Simulation summary

[HSE06] vacant O site in a stack of non-crystalline Al2O3 between TaN(001) contacts with 4.8×10¹⁴ more O atoms per cm², 2.0 Å from the electrode's outer plane at interface 2, at a site bonded to 1 Al + 1 Ta, 8.0×10¹³ per cm² (remark: one site in one model; only metastable here; includes a wider rearrangement of the stack; only its sign was checked against measurements): electron barrier shift (positive for an increase in effective work function) = 0.04 eV
[r2SCAN-D4//ωB97X-D3(BJ)] the gas-phase dissociative ionization e⁻ + RuCl(NH2) → RuCl + NH2⁺ + 2 e⁻ (remark: not checked against measurements): 0 K thermochemical limit for the reaction = 14.27 eV
[ωB97M-V//r2SCAN+rVV10] trimethyl(pyrrolidino)silane adsorbed on Si(100)-(2×1), with one OH and one H on each dimer, and every OH on the same side of the row, coverage 0.85 per nm², intact (remark: not checked against measurements): energy of adsorption, negative when adsorption is favorable = -0.89 eV
[B2GP-PLYP-D3(BJ)//ωB97X-D3(BJ)] gaseous Sn(OtBu)4, name: tetrakis(tert-butoxo)tin (remark: not checked against measurements): ionization energy without geometry relaxation = 9.50 eV, IP_ad (cation rearranges during geometry optimization) = 8.24 eV, adiabatic electron affinity = 0.88 eV, vertical electron detachment energy of the anion = 2.35 eV
[r2SCAN] amorphous InGaZnO4 of low density (5.53 g/cm³), O atom (neighbours Ga at 1.84 Å (which has 4 O), In at 2.06 Å (5 O), In at 2.15 Å (4 O); 3.1 Å from the defect) at an O vacancy (charge +1; the missing O was bonded to 2 In and 1 Ga; nearest metals In at 2.0 Å, In at 2.2 Å, Ga at 2.8 Å, Zn at 3.8 Å and Zn at 4.0 Å) (remark: a learned potential made the glass; this form is never the stable one in HSE06): local s spin magnetization inside the PAW sphere = 0.008 electrons, p-electron spin moment of the atom within its PAW sphere = 0.067 electrons
[RPBE//rev-vdW-DF2] Hf(NH)I* dissociation to HfNI* + H* on the HfN(100) surface exposing both Hf and N (remark: the program warned about an electronic state; the barrier may be too low, as DFT didn't follow the whole path): activation energy from the adsorbed reactant = 1.09 eV
[transition-state theory on r2SCAN+rVV10] clean copper (111) surface, bis(ethylcyclopentadienyl)ruthenium adsorbed on a full inhibitor layer of methanesulfonic acid (bound by MeSO3H → CH3SO3* + ½ H2; 5.4 per nm²), less one molecule per cell,, 1.48 nm² cell, gas at 10 Pa (remark: not checked against measurements; the reference layer relaxed to a lower form; with estimated vibrations): common logarithm of the fraction of sites occupied by the intact molecule at equilibrium at 250 °C, disregarding reactions = -7.1
[transition-state theory on optB88-vdW//r2SCAN+rVV10] pristine NiAl(110), tetrakis(dimethylamido)hafnium adsorbed, 0.92 nm² cell, gas at 10 Pa (remark: not checked against measurements; crowded by its periodic images): common logarithm of the fraction of sites occupied by the intact molecule at equilibrium at 250 °C, disregarding reactions = 0.0